crystal & space group & functional & calculated E$_{g}$^dir [eV] \\
\hline
Ac6 I10 Ir1 & P$\bar{1}$, triclinic & HSE06 & 0.45 \\
osmium(IV) chloride & No. 65 & r2SCAN+rVV10 & 1.00 \\